formula, space group, functional, remark, result
Li2GeS3, Cc, HLE16, doubtful, directionally averaged hole effective mass (harmonic mean) 1.489 mₑ
GdGaO3, C2/m, r²SCAN, doubtful, directionally averaged hole effective mass (harmonic mean) 1.702 mₑ
IrAlF6, R-3, HISS, doubtful, directionally averaged hole effective mass (harmonic mean) 5.644 mₑ
InGa5P6, R3, r²SCAN, -, directionally averaged hole effective mass (harmonic mean) 0.274 mₑ
AgMg2GaS4, I-42m, HSE, -, directionally averaged hole effective mass (harmonic mean) 1.913 mₑ
Fr2Cu2TiTe4, C222, mBEEF, doubtful, directionally averaged hole effective mass (harmonic mean) 1.104 mₑ
In2AlGaO6, Cm, AK13, doubtful, directionally averaged hole effective mass (harmonic mean) 1.921 mₑ
TiPt2S3Se3, Cm, r²SCAN+D3(BJ), doubtful, directionally averaged hole effective mass (harmonic mean) 0.499 mₑ
HfTeS4, C2/m, OFR2, -, directionally averaged hole effective mass (harmonic mean) 0.307 mₑ
Sr2H2BrI, P4mm, PBEsol+D3(BJ), -, directionally averaged hole effective mass (harmonic mean) 0.623 mₑ; G_VRH 24.72 GPa; Hill-averaged Young's modulus 61.49 GPa; C11 78.62 GPa; C12 26.11 GPa
Rb2YBiTe4, P2/m, GGA-PBEsol, -, directionally averaged hole effective mass (harmonic mean) 0.506 mₑ; G_VRH 16.24 GPa; Hill-averaged Young's modulus 40.99 GPa; Poisson's ratio (Voigt–Reuss–Hill average) 0.262; isotropic aggregate V_P 3.025 km s⁻¹
K2HSeI, P21/m, TM, -, directionally averaged hole effective mass (harmonic mean) 1.420 mₑ
KNa4CuO2Se, P4/mmm, LDA, -, directionally averaged hole effective mass (harmonic mean) 1.043 mₑ
RbGdIn2I6, R3, GGA-PBEsol, -, directionally averaged hole effective mass (harmonic mean) 0.643 mₑ; G_VRH 2.15 GPa; Hill-averaged Young's modulus 6.07 GPa; C11 15.99 GPa; C12 13.60 GPa; C13 9.07 GPa
PbMg3Zn2Se6, Cm, WC, -, directionally averaged hole effective mass (harmonic mean) 1.250 mₑ
NaCuHgSiSSe3, P1, r²SCAN, doubtful, directionally averaged hole effective mass (harmonic mean) 1.380 mₑ